Computed values

rhombohedral Mn5Mg2STe6 [R3m, no. 160]
functional: r2SCAN
remark: not the ground state
magnetic moment: 1.79 μ_B/atom